According to v2-sregTM, ZrTeSe4 (space group C2/m, monoclinic) (-1.5% biaxial strain in the (100) plane) has a hole conductivity effective mass (directional harmonic mean) of 0.222 m0.